1. surface reaction CH2C(O)O_ads → CHC(O)O_ads + H_ads on single-crystal Ir(211): optB88-vdW//rev-vdW-DF2 (remark: not checked against measurements) surface reaction energy ΔE, each adsorbate in its own cell -0.01 eV
2. the reaction Mo(CH2CHCH2)4(g) + 12 H2O2(g) → Mo(s) + 12 CO2(g) + 22 H2(g): optB88-vdW//rev-vdW-DF2 (remark: this method missed its lab check, putting depositions too far uphill) reaction energy from total electronic energies -31.52 eV, reaction free energy ΔG(T = 200 °C, pi = 1 bar for each gas) -47.66 eV, reaction free energy ΔG(T = 300 °C, pi = 1 bar for each gas) -50.16 eV, reaction free energy ΔG(T = 400 °C, pi = 1 bar for each gas) -52.69 eV
3. tetragonal P4mm BaTiO3(001) ferroelectric capacitor with Pt(001) electrodes under short-circuit boundary conditions, 16 cation planes thick, ending in TiO2 below and BaO above, fcc Pt strained to fit the film, abrupt single-domain model, polarized toward the top interface: r²SCAN+rVV10 (remark: not checked against measurements) fraction of the bulk out-of-plane polarization retained at the center of the film 114 %
4. formation of IrH2Cl(CO)2 from IrCl(CO)2 and H2 by gas-phase oxidative addition: PBE0-D3(BJ)//ωB97X-D3(BJ) (remark: the same calculation in ωB97M-V missed its lab check on activation energies) relative enthalpy ΔH of the singlet TS in step 2 of 2 at 298 K (separated reactants as zero) -27.4 kJ mol⁻¹
5. monoclinic hafnium oxide (P2_1/c), La_Hf-V_O complex, on the O site with 3 Hf neighbours at a mean 2.08 Å, net spin 1 μB at charge +2 and 0 μB at charge +1: HISS (remark: the host also self-traps holes; such values missed their lab check) vertical optical ionization energy, hole to the valence band, initial charge state +2 2.19 eV
6. SrNi2Ge (P6_3/mmc), r2SCAN structure: LAK + Boltzmann transport with a constant mean free path (remark: the same calculation in r2SCAN missed its lab check; so anisotropic that a polycrystal's value can lie far from the mean) ordinary RH (B ∥ a, B → 0, 295 K) -0.996 ×10⁻¹⁰ m³/C, weak-field ordinary Hall constant at 295 K for a c-axis field (positive if hole-like) 0.621 ×10⁻¹⁰ m³/C, directional mean of the ordinary Hall coefficient for ωcτ ≪ 1 at 295 K (RH < 0 for electrons) -0.457 ×10⁻¹⁰ m³/C
7. gas-phase dissociative electron attachment e⁻ + Al(CH2tBu)Cl2 → Al(CH2tBu)Cl⁻ + Cl: ωB97M-V//ωB97X-D3(BJ) (remark: not checked against measurements) thermochemical threshold at 0 K 3.54 eV
8. amorphous In-Ga-Zn oxide (In:Ga:Zn = 2:2:1), O atom (bonded to 2 In, 1 Ga and 1 Zn at 1.88 to 2.36 Å), defect-free, quenched sample 2: r²SCAN with semicore states (remark: such values missed their lab check; a learned potential made the glass) oxygen-17 quadrupolar coupling C_Q -2.53 MHz
9. α-PbO2 form of TiO2 co-doped on the Ti sublattice with 1 Ga and 1 P per 8 formula units, lowest arrangement found, stress-free: r²SCAN+rVV10 (remark: this method missed its lab check; the α-PbO2-type cell is partly reconstructed; these methods wrongly put other TiO2 phases below rutile; the α-PbO2-type cell's phonons weren't tested) energy relative to rutile -24.0 meV per formula unit
10. polar orthorhombic (Pca21) ZrO2 with Ca on 3.12% of the cation sites, compensating vacancies on 1.56% of the O sites and uncompensated vacancies on 1.56% of the O sites, stress-free, one quasi-random Zr31CaO62 cell: r²SCAN+rVV10 mean Bader charge on Ca atoms 1.58 e, mean Bader charge on Zr atoms 2.65 e, mean Bader charge on O atoms -1.35 e
11. a-SiO2 (4.1 OH/nm²), reaction O-H* + Hf(MeCp)2Me(OMe) → O-Hf(MeCp)2(OMe)* + CH4 (Hf(MeCp)2Me(OMe) = methoxo(methyl)bis(methylcyclopentadienyl)hafnium) at a full inhibitor layer of trimethoxy(propyl)silane (bound by Si(nPr)(OMe)3 + H* → SiC5H13O2* + CH4O; 2.8 per nm²), less one molecule per cell,, 1.45 nm² cell, gas at 10 Pa: transition-state theory on rev-vdW-DF2//r²SCAN+rVV10 (remark: not checked against measurements; an unconfirmed saddle; one patch of a glass that a learned potential made; the slab has a lower form; with estimated vibrations) log10 of the forward rate constant from the adsorbed state (s⁻¹) at 250 °C 1.5
12. wurtzite zinc oxide, Li_Zn-Mg_Zn complex, charge -1, atom: O with 1 Mg at 1.92 Å, 2 Zn at 1.92 Å and 1 Li at 1.98 Å, 1.9 Å from the defect: PBEsol ΔSCF on r²SCAN geometries (remark: such values missed their lab check) O 1s core-level shift (CLS) referenced to the ideal bulk crystal -1.12 eV
13. dissociation of adsorbed CH3C(CH)CH into adsorbed CH3CCH and CH on the Si-terminated Mo3Si(110) surface: harmonic transition-state theory on r²SCAN+rVV10//rev-vdW-DF2 (remark: the same calculation in rev-vdW-DF2 missed its lab check on barriers) log10(kf/s⁻¹) at 200 °C 0.5, log10(kf/s⁻¹) at 300 °C 2.5, log10(kf/s⁻¹) at 400 °C 4.0, log10(k_rev/s⁻¹) at 300 °C, per site at unit coverages 9.1
14. polar orthorhombic HfO2 (space group 29) with cation-site Sc at 6.25% and compensating O vacancies on 1.56% of the O sublattice, (001) film at -3% biaxial strain, one quasi-random Hf30Sc2O63 cell, single domain, axis 1 the long one and 3 along the polarization as counted from fluorite: GGA-PBEsol (remark: not checked against measurements) piezoelectric tensor component e33 -0.31 C m⁻², piezoelectric tensor component e31 -0.48 C m⁻², piezoelectric tensor component e32 -1.47 C m⁻², piezoelectric tensor component e15 0.07 C m⁻², piezoelectric tensor component e24 0.86 C m⁻²
15. amorphous In-Ga-Zn oxide (In:Ga:Zn = 1:3:6), Zn atom (bonded to 4 O; to 3 O without the defect; 2.91 Å from the defect) at interstitial H (charge -1; as a hydroxyl; nearest metals Zn at 2.4 Å, Zn at 2.4 Å, In at 2.6 Å, Zn at 2.7 Å and Zn at 2.7 Å): LAK on r²SCAN geometries (remark: such values missed their lab check; a learned potential made the glass; metals trap two of the electrons, and in HSE06 such forms are almost never as stable as charge +1) ⁶⁷Zn NQCC (C_Q) 23.7 MHz
16. Mo(CO)6 adsorbed on a-Si2N2O (1.7 NH2 nm⁻², 3.4 OH nm⁻², 3.4 NH nm⁻²), coverage 0.85 per nm², intact: r²SCAN+rVV10 (remark: not checked against measurements; one small patch, and a learned potential made the glass; the surface is metastable, as it has a lower form) electronic adsorption energy ΔE_ads, exothermic negative -0.63 eV
17. amorphous indium zinc oxide with an atomic In:Zn ratio of 1:1, Zn atom (bonded to 4 O; 2.31 Å from the defect) at interstitial H (charge +1; as a hydroxyl; nearest metals Zn at 2.2 Å, Zn at 2.3 Å, In at 2.4 Å, Zn at 2.8 Å and In at 2.9 Å): r²SCAN (remark: such values missed their lab check; a learned potential made the glass) ⁶⁷Zn NQCC (C_Q) 21.8 MHz, asymmetry parameter η of the electric field gradient tensor 0.22
18. ion-pair production in the gas phase (e + Ge(SiCl3)Cl3 → Ge(SiCl3)Cl2⁺ + Cl⁻ + e): ωB97M-V//ωB97X-D3(BJ) (remark: not checked against measurements) thermochemical threshold at 0 K 7.97 eV
19. fluorinated anatase TiO2(101), with 5.2 terminal F and 5.2 bridging F per nm², etch step *TiF2 + *O + HF(g) + H2O(g) → *TiF2-F + *O-H + H2O(g) (HF splitting its H-F bond over TiF2 and O, with H2O as the proton's relay), 1.16 nm² cell: HSE06-D3(BJ)//r²SCAN+rVV10 (remark: not checked against measurements) E_ads of both molecules together before reaction (negative if bound) -0.67 eV, reaction energy from the separated reactants to the separated products 0.75 eV
20. chd adsorbed on Ru(10-15), chd: 1,3-cyclohexadiene: RPBE//rev-vdW-DF2 (remark: the same calculation in rev-vdW-DF2 missed its lab check on binding energies) adsorption Gibbs free energy ΔG_ads(T, p) at T = 200 °C and p = 10 Pa, harmonic approximation -0.28 eV, adsorption Gibbs free energy ΔG_ads(T, p) at T = 300 °C and p = 10 Pa, harmonic approximation -0.01 eV, adsorption Gibbs free energy ΔG_ads(T, p) at T = 400 °C and p = 10 Pa, harmonic approximation 0.26 eV
21. single substitutional S impurity in the surface plane of Rh(111), S relaxes off the site: rev-vdW-DF2 vertical offset of S above the highest atoms of the clean substrate 0.94 Å, S displacement from the ideal lattice site 1.29 Å, distance from the sulfur atom to its nearest rhodium neighbor 2.22 Å, q_Bader(S) -0.30 e, maximum host-atom displacement Δr_max 0.20 Å
22. reaction SiH3(a) → SiH2(a) + H(a) on IrSi(011), Si termination, b < a < c axis convention: r²SCAN+rVV10//rev-vdW-DF2 (remark: the same calculation in rev-vdW-DF2 missed its lab check; the saddle is mainly another motion than the bond's breaking; further bonds break past the saddle) activation energy from the adsorbed reactant 0.54 eV
23. gas-phase reaction Al(CH3CH(CH3)O)(CH3)2 + Si(OH)3(Si(OH)3) → Al(Si(OH)3)(CH3)2 + Si(OH)3(OCH(CH3)2), second reactant: a molecular model of an oxygen vacancy, which is an Si-Si bond; surface modeled: silica: transition-state theory with Eckart tunneling on r²SCAN-D4//ωB97X-D3(BJ) (remark: not checked against measurements; the pair has a much lower bound form, so the molecule may stay on the site instead; another of the model's groups binds in the highest saddle, which may lie too low; overstated, as the saddle lies below the reactants) log₁₀[k∞(100 °C)/(cm³ molec⁻¹ s⁻¹)] -15.2, log₁₀[k∞(200 °C)/(cm³ molec⁻¹ s⁻¹)] -15.8, log₁₀[k∞(300 °C)/(cm³ molec⁻¹ s⁻¹)] -16.2, log₁₀[k∞(400 °C)/(cm³ molec⁻¹ s⁻¹)] -16.4
24. bimolecular gas-phase abstraction step H + TiCl4 → TiCl3 + HCl: ωB97M-V//ωB97X-D3(BJ) (remark: this method missed its lab check on activation energies) H(TS) − H(separated reactants) at 298 K on the doublet (S = 1/2) surface 33.6 kJ mol⁻¹
25. clean (0001) surface of β-Si3N4, Al atom (bonded to 3 C, and to N of the surface) of intact adsorbed AlMe3, coverage 0.67 per nm²: HSE06 ΔSCF on r²SCAN+rVV10 geometries (remark: its lab check passed, but had no case like this; the surface is metastable, as it has a lower form; its calibration, in a metal, may not carry over; at best metastable, as a reacted form is lower) Al 2p3/2 XPS peak position on a binding-energy scale zeroed at the adsorbate-free surface's vacuum level and calibrated with one measured line 81.08 eV
26. amorphous InGaZnO_x (In/Ga/Zn molar ratio 2/3/1), Zn atom (bonded to 5 O; 2.77 Å from the defect) at interstitial H (charge +1; as a hydroxyl; nearest metals Ga at 2.4 Å, Zn at 2.8 Å, In at 2.8 Å, In at 3.4 Å and In at 3.5 Å): LAK on r²SCAN geometries (remark: such values missed their lab check; a learned potential made the glass) ⁶⁷Zn NQCC (C_Q) -33.7 MHz
27. amorphous InGaZnO_x (In/Ga/Zn molar ratio 1/1/2), Zn atom (bonded to 3 O; to 4 O without the defect; 1.82 Å from the defect) at an O vacancy (charge 0; the missing O was bonded to 3 In and 1 Zn; nearest metals In at 1.8 Å, Zn at 1.8 Å, In at 2.2 Å, In at 2.9 Å and Zn at 3.7 Å): r²SCAN (remark: not checked against measurements; a learned potential made the glass; with the core hole its sign may differ) ΔEB(Zn 1s, initial state) with respect to the pristine-film Zn average 0.70 eV, Zn 1s binding energy shift in the initial-state approximation, relative to the same atom without the defect 0.62 eV
28. aluminum arsenide (F-43m), Sn on As's site at the intrinsic stacking fault on (111), charge -1: r²SCAN tin Bader net charge at the nearest site to the fault plane -2.12 e, nearest-neighbour distance of Sn at the site closest to the fault plane 2.559 Å, Bader charge on Sn in the bulk-like region far from the fault -2.13 e, dNN(Sn) far from the fault 2.555 Å
29. gas-phase dissociative electron attachment e⁻ + Hdmamp → (CH3)2NCH2C(CH3)2⁻ + OH, parent molecule: 1-dimethylamino-2-methyl-2-propanol: B2GP-PLYP-D3(BJ)//ωB97X-D3(BJ) (remark: not checked against measurements) thermochemical threshold at 0 K 3.84 eV
30. polar dissociation of an isolated Mo(CO)5(PF3) molecule to Mo(CO)5⁺ and PF3⁻ by electron impact: ωB97M-V//ωB97X-D3(BJ) (remark: not checked against measurements; far from the other functionals) thermochemical threshold at 0 K 9.81 eV
31. amorphous InGaZnO_x (In/Ga/Zn molar ratio 4/2/3), Ga atom (bonded to 5 O at 1.88 to 2.04 Å), defect-free, quenched sample 4: r²SCAN with semicore states (remark: such values missed their lab check; a learned potential made the glass) ⁷¹Ga C_Q 11.0 MHz
32. gas-phase reaction PbBr2 → PbBr + Br: r²SCAN-D4//PBE0-D3(BJ) (remark: spin-orbit coupling is treated only roughly) ΔH_diss(298 K) of the bond 284.0 kJ mol⁻¹